Simulation summary

We ran LAK ΔSCF on r2SCAN geometries on a Ta atom (bonded to 4 N at 2.10 to 2.28 Å and 1 O at 2.16 Å; 2.3 Å from the defect's centre; in the electrode's outer plane) at an N vacancy (0.3 Å outside the electrode's outer plane) in a stack of TaN(001)/a-HfO2/TaN(001) stack with 4.8 extra O atoms per nm² (remark: atoms' shifts narrowly missed their lab check; one small model of the interface; the stack has a lower, rebuilt form; includes a wider rearrangement of the stack; atoms move off their sites) and found that its Ta 4f chemical shift with respect to TaF5 vapour (solid's binding energy from the Fermi level, vapour's from the vacuum level) is -12.01 eV and its shift in the tantalum 4f binding energy from its average in the interior of the electrode in the structure without the defect is -0.23 eV.